Simulation summary

Task: estimate the DFT (r2SCAN) result for Sc substituting for Al (site 1 of 7) in GaAl7N7As in Pm (1 in 14).
Answer: substitution energy -0.60 eV

Task: estimate the DFT (PBEsol) result for PdCu4 in C2/m (remark: doubtful: it relaxed to a cell whose proportions differ from the given one's by over 8%).
Answer: formation energy -0.06 eV/atom

Q: What does DFT (r2SCAN) give for intermetallic V2FePt6 in P-62m, hexagonal (remark: not the ground state)?
A: The magnetic moment is 0.31 μB/atom.

Task: estimate the hybrid DFT (HSE06) result for the (100) surface of CaB2C2 in I4/mcm (10.7 Å film).
Answer: calculated band gap 1.89 eV

Q: What does TM give for the (100) surface of Pt8PdAl2 in C2/m (13.3 Å film) (remark: doubtful: it includes the strain energy of another functional's geometry)?
A: The surface energy is 2.39 J/m2.

Q: What does SCAN give for Al2GaTe3 (aluminum gallium telluride) in C2/m, monoclinic (remark: doubtful: it includes the strain energy of another functional's geometry)?
A: The formation energy is -0.22 eV/atom.

Task: estimate the DFT (r2SCAN) result for the (100) surface of Ti2IrGe2 in P4/mnc (12.8 Å film).
Answer: calculated band gap 0.00 eV

Q: What does DFT (PBEsol) give for a (10-11)-oriented surface of intermetallic V3Mn2Al2 in R-3m, rhombohedral (slab thickness = 10.6 Å)?
A: The density of states within about 0.2 eV of the Fermi level is 0.914 states/eV per atom, the spin polarisation near the Fermi level is -14.94 % and the largest spin moment on one atom is 2.615 μB.

Q: What does DFT (r2SCAN) give for Ba2Hf2ZrO8 (barium hafnium zirconium oxide) in C2/m, monoclinic?
A: The elastic Debye temperature is 332.0 K.

Q: What does DFT (r2SCAN) give for the (111) surface of Rb2MnI6 in Fm-3m (19.2 Å film)?
A: The mean distance to the nearest neighbour is 2.984 Å, the distance between the film's outermost nuclei is 16.26 Å and the shortest distance between two atoms is 2.707 Å.

Task: estimate the PBEsol+D3 result for a neutral As vacancy (site 1 of 2) in Ga5As2Sb3 in Cm (30-atom cell, from the pure elements) (remark: doubtful: it includes the strain energy of another functional's geometry).
Answer: formation energy 2.87 eV

Q: What does DFT (PBEsol) give for intermetallic TaRh4 in I4/mmm, tetragonal?
A: The elastic constant C33 is 441.7 GPa, the elastic constant C44 is 169.8 GPa, the Poisson's ratio (Hill average) is 0.292, the longitudinal speed of sound in a polycrystal is 5.718 km/s, the transverse speed of sound in a polycrystal is 3.101 km/s and the elastic Debye temperature is 424.8 K.